Simulation summary

r²SCAN predicts that Fr3KCd2F9 (P-3m1) has a per-atom electron population of the occupied K(3p) states of 6.0, a K 3p-band center vs. EF (occupied states) of -9.85 eV, a per-atom electron population of the occupied Cd(4d) states of 9.8, a Cd 4d-band center vs. EF (occupied states) of -5.50 eV, a per-atom electron population of the occupied F(2p) states of 5.7 and a F 2p-band center vs. EF (occupied states) of -1.49 eV.